r²SCAN+rVV10 gives diffusion of the pair of substitutional S and a vacancy on Al sites along the coincidence interface of Al3Sc(111) with two sheets of graphene (cell matching 3:16, misorientation 30°, strain on graphene 1.8%/1.8%) (remark: the same calculation in r2SCAN missed its lab check; an idealized interface) an energy change on moving the defect from bulk Al3Sc to the boundary (negative if energetically favourable) of -2.19 eV.